Calculated properties

Crystal	Symmetry	System	Theory	DOS within ~0.4 eV of EF [states/eV per atom]
palladium indium antimonide (Pd6InSb)	P-6m2	-	MS1	0.452
intermetallic Mg3Pd4Al2	P-3m1	Cd(Pd) defect (8-fold site), 1 in 16	r2SCAN	0.328
intermetallic Nb5W4Al	P4/mmm	v(Nb)^0 defect (next to 4 Al, 6 Nb and 4 W), 40-atom cell	optPBE-vdW	0.706
intermetallic Ag2CuAl2	R3m	v(Ag)^0 defect (next to 9 Ag and 3 Cu), 35-atom cell	PBEsol	0.308